Calculations on gaseous InMeCl2 (name: dichloro(methyl)indium) with ωB97M-V without VV10//ωB97X-D3(BJ) yield a dipole moment of 3.61 D.
With ωB97M-V without VV10//ωB97X-D3(BJ), we obtain for gaseous W(vinyl)F5 (name: pentafluoro(vinyl)tungsten) a dipole moment of 2.67 D.